First-principles data

TiCu2As2 [P-3m1, #164] (in the unit cell of Cu2HfAs2) was studied in HSE06, where its calculated electronic band gap equals 0.00 eV.
Within r2SCAN, L12 TiPt3 [Pm-3m, #221] is found to have a calculated electronic band gap of 0.00 eV.